Formula	Symmetry	System	Functional	Remark	Result
monoclinic WScN<sub>3</sub>	#11	vacancy on the N sublattice, Wyckoff position 2e at (0.78, 0.25, 0.76), chemical potentials fixed by the host's decomposition products	r2SCAN with HSE06 band edges	further charges may be stable	E<sub>form</sub> at the VBM (q = +3) -2.50 eV; E<sub>form</sub> at the VBM (q = +2) -0.89 eV; E<sub>form</sub> at the VBM (q = +1) 1.02 eV
cubic Cd<sub>3</sub>HgSe<sub>4</sub>	#215	Se antisite on the Hg site, defect formation energy minimized over growth conditions	r2SCAN+rVV10 with HSE06 band edges	-	E<sub>form</sub> at the VBM (q = +2) 0.95 eV; E<sub>form</sub> at the VBM (q = +1) 1.11 eV; E<sub>form</sub> at the VBM (q = 0) 1.49 eV; E<sub>form</sub> at the VBM (q = -1) 2.90 eV; E<sub>form</sub> at the VBM (q = -2) 4.18 eV
perovskite ScYO<sub>3</sub>	-	Zr-on-Sc substitution, defect formation energy minimized over growth conditions	r2SCAN with HSE06 band edges	further charges may be stable	E<sub>form</sub> at the VBM (q = +1) -4.16 eV; E<sub>form</sub> at the VBM (q = 0) 1.25 eV; E<sub>form</sub> at the VBM (q = -1) 6.80 eV; E<sub>form</sub> at the VBM (q = -2) 12.08 eV; E<sub>form</sub> at the VBM (q = -3) 18.19 eV
tetragonal CdHgMg<sub>2</sub>S<sub>4</sub>	#121	vacancy on the Cd sublattice, defect formation energy minimized over growth conditions	r2SCAN with HSE06 band edges	further charges may be stable	E<sub>form</sub> at the VBM (q = +4) 0.54 eV; E<sub>form</sub> at the VBM (q = +3) 0.56 eV; E<sub>form</sub> at the VBM (q = +2) 0.83 eV; E<sub>form</sub> at the VBM (q = 0) 2.31 eV; E<sub>form</sub> at the VBM (q = -1) 3.44 eV; E<sub>form</sub> at the VBM (q = -2) 4.91 eV